Computed values

Compound & System & Method & Remark & Result \\
\hline
amorphous InGaZnO4 & O atom (neighbours Zn at 1.87 Å (which has 4 O), Ga at 1.89 Å (4 O), In at 2.21 Å (6 O); 2.16 Å from the defect) at an O vacancy holding two H (charge 0; as two H on metals; the missing O was bonded to 1 In and 2 Ga; nearest metals Ga at 2.0 Å, Ga at 2.0 Å, In at 2.4 Å, Zn at 2.9 Å and Zn at 3.0 Å) & r²SCAN ΔSCF & not checked against measurements; a learned potential made the glass & ΔBE(O 1s) relative to the O mean in the defect-free film -0.21 eV \\
a-SiO2, surface OH number density = 4.1 per nm² & etch step (*O)2SiF2 + HF(g) → (*O)SiF3 + *OH (HF breaking the Si-O back bond), one Si at the site coordinated before the step to F at 1.58 and 1.58 Å and O at 1.59 and 1.61 Å, 1.45 nm² simulation cell & ωB97M-V//r²SCAN+rVV10 with a CCSD(T) cluster correction & not checked against measurements; one patch of a glass that a learned potential made; one site of one small amorphous model; the surface is metastable, as it has a lower form & adsorption energy E_ads prior to reaction, with negative values for exothermic adsorption -0.30 eV; reaction energy relative to the separated reactants -0.27 eV \\